| crystal | system | method | remark | quadrupole interaction constant C_Q of the ⁷¹Ga nucleus [MHz] |
|---|---|---|---|---|
| a-InGaO (In:Ga = 1:1) | Ga atom (bonded to 4 O; 2.88 Å from the defect) at interstitial H (charge +1; as a hydroxyl; nearest metals In at 2.6 Å, In at 2.7 Å, Ga at 2.8 Å, In at 2.8 Å and Ga at 2.9 Å) | HSE06 on r²SCAN geometries | such values missed their lab check; a learned potential made the glass; the sign means little, as η is near 1 | 18.2 |